Computed values

PW6B95-D3(BJ)//ωB97X-D3(BJ) gives gaseous NiOCl2 (remark: the singlet is spin-contaminated, so the true gap may be twice this) an energy of the singlet relative to the quintet of 28.4 kJ/mol.